DFT results

Task: estimate the r2SCAN meta-GGA result for Pt9Mg2Y (P4/mmm).
Answer: first-neighbor distance r(Mg–Pt) 2.76 angstrom, shortest Pt–Pt bond length 2.77 angstrom and first-neighbor distance r(Y–Pt) 2.82 angstrom